Compound & Space group & Case & Method & Mean outward shift of the defect site's first shell of neighbours [Å] & Largest shift of a host atom [Å] \\
\hline
Ti2GeN & R-3m & neutral N vacancy, 28-atom cell & r²SCAN & 0.054 & 0.061 \\
Ru$_{3}$Co & P-6m2, #187 & neutral Co antisite on the Ru site (Co$_{\mathrm{Ru}}$) (next to 3 Co and 9 Ru), simulation box of 36 atoms & r²SCAN & -0.014 & 0.050 \\
MgHf$_{4}$S$_{8}$ & C2/m, #12 & neutral vacant Hf site (Va$_{\mathrm{Hf}}$) (site 1 of 2), simulation box of 26 atoms & r²SCAN & 0.025 & 0.186 \\
HfWCr4 & F-43m & neutral Cr vacancy, 24-atom cell & r²SCAN & -0.049 & 0.059 \\
Zn$_{6}$S$_{2}$SeTe$_{3}$ & Cm, #8 & neutral vacant Te site (Va$_{\mathrm{Te}}$) (site 3 of 3), simulation box of 36 atoms & HSE06 & -0.124 & 0.803 \\
MgAu$_{5}$As & P4/mmm, #123 & neutral vacant Au site (Va$_{\mathrm{Au}}$) (10-fold site), simulation box of 28 atoms & r²SCAN & -0.051 & 0.151 \\
VHf$_{2}$NbO$_{8}$ & Cmm2, #35 & neutral vacant O site (Va$_{\mathrm{O}}$) (site 4 of 4), simulation box of 24 atoms & GGA-PBEsol & 0.123 & 0.220 \\
TaMoS4 & P1 & neutral Ta vacancy, 36-atom cell & r2SCAN+D3(BJ) & 0.035 & 0.127 \\